NaLiCuF6 (P312) was studied in GGA-PBEsol (remark: doubtful: the cell is unstable against strain in DFT), where its stiffness matrix element C11 equals 12.20 GPa, its stiffness matrix element C12 equals 82.59 GPa, its stiffness matrix element C13 equals 20.43 GPa, its stiffness matrix element C33 equals 40.93 GPa and its stiffness matrix element C44 equals 14.67 GPa.
Within optB88-vdW, the NiAu$_2$Sb$_6$(11-20) surface (No. 162) (6.8 Å film) is found to have an E$_{vac}$ − E$_{CBM}$ of 4.89 eV.
Within SevenNet-0 (machine-learned potential), Sc$_5$RuAl$_4$ (No. 123) is found to have a min. optical phonon freq. at Γ (imag. as negative) of 58.56 cm⁻¹.
A two-dimensional (2D) nanosheet of BSe (No. 42) (4 layers) was studied in HSE06+D3, where its calculated E$_g$ equals 3.03 eV.
Within r2SCAN+D4, a neutral Br antisite on the Te site in Sr$_2$TeBr$_2$ (No. 166) (35-atom cell, from the pure elements) (remark: doubtful) is found to have an energy of formation of 0.84 eV.
the Mg$_6$RhAg(100) surface (No. 139) (9.1 Å film) was studied in GGA-PBEsol, where its WF equals 3.92 eV.
Within EAM (force field), FePd2Cu (P4/mmm) (remark: doubtful: it relaxed to a cell whose proportions differ from the given one's by over 8%) is found to have a stiffness matrix element C44 of 76.69 GPa, an isotropic Poisson ratio (VRH) of 0.369, a polycrystalline longitudinal sound velocity of 4.706 km/s, an isotropic aggregate V$_S$ of 2.146 km/s and a Θ$_D$ (elastic) of 303.1 K.
Within HSE, Sc$_{13}$Ag$_{13}$SO$_{25}$ (No. 146) is found to have a calculated widest DOS gap near the Fermi level E$_F$ of 3.489 eV and a calculated E$_{LUMO}$ − E$_{HOMO}$ of 3.489 eV.
Within r2SCAN+D4, substitutional Ga on the Zn site (next to 1 Se and 3 Te) in ordered ZnSe$_{0.5}$Te$_{0.5}$ (No. 156) (1 in 18) (remark: doubtful) is found to have a substitution energy E$_{sub}$ of 1.37 eV.
Ca$_2$MgO$_3$ (No. 164) was studied in GW (G0W0 from r2SCAN), where its calculated widest DOS gap near the Fermi level E$_F$ equals 6.497 eV and its calculated E$_{LUMO}$ − E$_{HOMO}$ equals 6.497 eV.
the V$_3$Ru$_3$Ga$_2$(11-20) surface (No. 160) (6.3 Å film) was studied in GGA-PBEsol, where its surface energy per unit area equals 2.45 J/m^2.
Pd$_7$WAl$_{16}$ (No. 69) (close pair) was studied in HSE (remark: doubtful: it includes the strain energy of another functional's geometry), where its energy of the pair relative to the two isolated defects equals -0.755 eV.
Mg$_2$Hg$_2$Te$_3$Se (No. 6) was studied in r²SCAN, where its isotropic aggregate V$_S$ equals 1.579 km/s and its Θ$_D$ (elastic) equals 165.2 K.
the Sr$_3$Cu$_2$In$_4$(110) surface (No. 12) (8.6 Å film) was studied in r²SCAN (remark: doubtful: the cells may differ in a second way, such as a distortion that only some of them made, so their differences needn't come from the stated change), where its DOS within ~0.2 eV of E$_F$ equals 0.724 states/eV per atom.
MnVSn2Se8 (P-1) was studied in r2SCAN+rVV10 (remark: not the ground state), where its volume per atom equals 23.5 Å³/atom.
Within GGA-PBEsol, TaTiSi$_2$ (No. 166) is found to have a volume per atom of 16.3 Å³/atom.
Within r²SCAN, ordered In$_3$Se$_{0.25}$S$_{0.75}$ (No. 166) is found to have a volume per atom of 25.7 Å³/atom.
A neutral Te vacancy (2-fold site) in TaPtTe5 (P21/m) (28-atom cell, from the pure elements) was studied in HSE06+D3(BJ) (remark: doubtful: it includes the strain energy of another functional's geometry), where its energy of formation equals 2.48 eV.
the ScRu$_2$CoGa$_4$(11-20) surface (No. 166) (4.2 Å film) was studied in GGA-PBEsol, where its total magnetic moment per atom equals 0.10 Bohr magnetons per atom.
Substitutional Cd on the Zn site in ScCo$_2$ZnGe$_2$ (No. 164) (1 in 6) was studied in N12 (remark: doubtful: it includes the strain energy of another functional's geometry), where its substitution energy E$_{sub}$ equals 1.33 eV.
Within r2SCAN+rVV10+SOC, the (11-20) surface of Zr4Sn2CN (P-3m1) (8.3 Å film) (remark: doubtful: it includes the strain energy of another functional's geometry) is found to have a surface energy per unit area of 1.96 J/m^2.
Within r²SCAN, substitutional C on the B site in Mg$_2$Ir$_5$B$_2$Ge (No. 127) (1 in 8) is found to have a DOS within ~0.4 eV of E$_F$ of 0.161 states/eV per atom.
Within vdW-DF, substitutional Ti on the Y site (site 2 of 4) in Y$_6$PdNi (No. 26) (1 in 24) (remark: doubtful: it includes the strain energy of another functional's geometry) is found to have a substitution energy E$_{sub}$ of 1.14 eV.
A V_Mo (q = 0) center in Nb2MoCN2 (P3m1) (periodic cell with 24 atoms) was studied in r2SCAN+rVV10, where its DOS within ~0.4 eV of E$_F$ equals 0.364 states/eV per atom.